DFT results

crystal; symmetry; case; method; calculated band gap [eV]
HfNb5C4 (100); C2/m; 19.9 Å film; HSE06; 0.00